Simulation summary

C26H10F4S4 (P21/c), under 1.5 GPa by rev-vdW-DF2 (remark: doubtful: the k-points may have missed a band edge, or a crossing of bands) => directionally averaged hole effective mass (harmonic mean) 4.573 m0
CH7Ga3O (P-1), (010) biaxial strain, ε = -2.4% by r²SCAN+D3(BJ) (remark: doubtful) => directionally averaged hole effective mass (harmonic mean) 1.121 m0
HgZn2Te3 (Cc) by DFT (PBEsol) => directionally averaged hole effective mass (harmonic mean) 0.110 m0
Be2SbN3 (Cmc21) by MVS => directionally averaged hole effective mass (harmonic mean) 0.618 m0
SrNb2O6 (P-31m), -0.8% biaxial strain in the (0001) plane by HSE06 hybrid DFT (remark: doubtful) => directionally averaged hole effective mass (harmonic mean) 1.299 m0
CdAl4Sb4Se (R3m) by mTASK => directionally averaged hole effective mass (harmonic mean) 0.281 m0
GaN (gallium(III) nitride) (P42/mnm) by r²SCAN+rVV10 => directionally averaged hole effective mass (harmonic mean) 0.889 m0; vs experimental value: GaN (hexagonal, P63mc): hole mass = 0.8 m_e (300 K)
C6H5BrN2 (P-1), under 4 GPa by r²SCAN+D4 (remark: doubtful) => directionally averaged hole effective mass (harmonic mean) 5.512 m0
NaCrHfTe4 (Cm) by r2SCAN meta-GGA (remark: doubtful: the gap is so narrow that the bands may be inverted) => directionally averaged hole effective mass (harmonic mean) 0.384 m0
Li3AuS2 (R32) by HSE06 hybrid DFT (remark: doubtful) => directionally averaged hole effective mass (harmonic mean) 3.000 m0
21R-silicon carbide, under 2 GPa by r2SCAN meta-GGA => directionally averaged hole effective mass (harmonic mean) 0.605 m0; vs experimental value: SiC (6H, P63mc) at ambient pressure: hole mass = 1 m_e
RbCd4P2As (R-3m) by mBEEF (remark: doubtful: the gap is so narrow that the bands may be inverted) => directionally averaged hole effective mass (harmonic mean) 0.065 m0
Sr3TiGeO7 (I4mm), using the Sr3TiSnO7 cell parameters by HSE06 hybrid DFT (remark: doubtful) => directionally averaged hole effective mass (harmonic mean) 1.617 m0
Ta2Ni2AlIn (P-4m2) by r²SCAN+rVV10 (remark: doubtful) => directionally averaged hole effective mass (harmonic mean) 0.164 m0
rutile stannic oxide (P42/mnm) by DFT-LDA => directionally averaged hole effective mass (harmonic mean) 1.396 m0
AgGaS2 (silver thiogallate) (I-42d), using the AgGaSe2 cell parameters by DFT (PBEsol) => directionally averaged hole effective mass (harmonic mean) 0.258 m0